Within r2SCAN+rVV10, KAmPo2 (R-3m) is found to have a density of states at the Fermi level of 0.82 per eV per atom.